Calculated properties

We ran r²SCAN on orthorhombic NbWMo$_{4}$ [Cmm2, #35] and found that its calculated energy gap is 0.0 eV.

We ran r2SCAN+rVV10 on tetragonal Hf$_{3}$TaPd$_{2}$ [P4mm, #99] (same cell size and shape as Hf$_{3}$ZrPd$_{2}$) and found that its calculated energy gap is 0.0 eV.

We ran DFT-LDA on rhombohedral GeSb$_{2}$Se$_{4}$ [R$\bar{3}$m, #166] (1 GPa) (remark: doubtful: the k-points may have missed a band edge, or a crossing of bands) and found that its calculated energy gap is 0.3 eV.

When orthorhombic Bi$_{2}$O$_{2}$S [Pnnm, #58] (16 GPa) is calculated with r²SCAN, the calculated energy gap is 1.2 eV.

We ran HSE on rhombohedral Ga [R$\bar{3}$m, #166] (3 GPa) and found that its calculated energy gap is 0.0 eV. Measurements on Ga (Cmce) at ambient pressure find a band gap of 0 eV (a metal, no gap).

When rhombohedral Ba$_{3}$Sc$_{4}$O$_{9}$ [R$\bar{3}$, #148] is calculated with HSE, the calculated energy gap is 5.0 eV.

When tetragonal Zn$_{2}$PBr [I$\bar{4}$2d, #122] (-0.5% axial strain in the [001] direction) is calculated with HSE, the calculated energy gap is 2.8 eV.

We ran vdW-DF2 on cubic HfIrGa [F$\bar{4}$3m, #216] (same cell size and shape as HfIrSn) and found that its calculated energy gap is 0.0 eV.

We ran HSE on monoclinic Si$_{2}$GeC [C2/m, #12] and found that its calculated energy gap is 0.0 eV.

When orthorhombic IrAsTe [Pmn2$_{1}$, #31] is calculated with rSCAN, the calculated energy gap is 0.2 eV.

We ran HSE on cubic Zr$_{6}$AuAg [Pm$\bar{3}$, #200] and found that its calculated energy gap is 0.0 eV.

When tetragonal Ta$_{3}$W$_{2}$Ni [P4/mmm, #123] is calculated with GGA-PBEsol, the calculated energy gap is 0.0 eV.

When monoclinic MgCdZnTe$_{3}$ [Cm, #8] is calculated with HSE, the calculated energy gap is 2.2 eV.

We ran MS2 on trigonal K$_{2}$Sn$_{2}$PSb [P3m1, #156] (same cell size and shape as Rb$_{2}$Sn$_{2}$PSb) (remark: doubtful: the gap is so narrow that the bands may be crossed or inverted) and found that its calculated energy gap is 0.1 eV.

We ran HSE on triclinic LiAgCdSiSe$_{3}$Te [P1, #1] and found that its calculated energy gap is 1.8 eV.

When cubic perovskite RbMgCl$_{3}$ (-1% isotropic strain within the (110) plane) is calculated with DD-r2SCANH, the calculated energy gap is 8.0 eV.

We ran HSE on monoclinic SrCaGe$_{2}$Se$_{4}$ [P2/m, #10] (-1.2% isotropic strain within the (001) plane) and found that its calculated energy gap is 2.0 eV.

When elpasolite Rb2NaAlF6 [Fm-3m] is calculated with HSE06@PBE, the calculated energy gap is 9.5 eV.

When rhombohedral CdPbS$_{2}$ [R3m, #160] (same cell size and shape as CdHgS$_{2}$) is calculated with r²SCAN, the calculated energy gap is 1.1 eV.

When MgSnF6 [Fm-3m] is calculated with HSE, the calculated energy gap is 7.6 eV.

We ran DFT-LDA on tetragonal CrMnAl [I4mm, #107] and found that its calculated energy gap is 0.0 eV.

When rhombohedral ordered Mg$_{0.5}$Cd$_{0.5}$S [R3m, #160] (3 GPa) is calculated with HSE12, the calculated energy gap is 3.4 eV.

When MgCd2Nd [Fm-3m] is calculated with HSE12, the calculated energy gap is 0.0 eV.

When BaCa3Te4 [Pm-3m] is calculated with HSE, the calculated energy gap is 2.3 eV.

We ran revPBE0 on monoclinic InAl$_{2}$GaAsSb$_{3}$ [Pm, #6] and found that its calculated energy gap is 1.5 eV.

When rhombohedral La$_{2}$O$_{3}$ [R$\bar{3}$, #148] is calculated with HSE, the calculated energy gap is 4.9 eV. Experiment gives La2O3 (P-3m1) a band gap of 6.0 eV.

When orthorhombic Pd$_{4}$Au [Immm, #71] (+1.5% isotropic strain within the (010) plane) is calculated with r²SCAN, the calculated energy gap is 0.0 eV.

We ran PBEsol+DMFT on FePt2Mn [C2/m] and found that its calculated energy gap is 0.0 eV.

When SrSn3Se4 [Cmmm] (on the lattice of CaSn3Se4) is calculated with MS2, the calculated energy gap is 0.0 eV.

We ran HSEsol on Co4Al3Ge [Pmmm] and found that its calculated energy gap is 0.0 eV.

We ran DSH on orthorhombic CsRbAuP [Ama2, #40] and found that its calculated energy gap is 2.0 eV.

We ran PBEsol+DMFT on rhombohedral Li$_{2}$MoBr$_{6}$ [R$\bar{3}$, #148] and found that its calculated energy gap is 0.0 eV.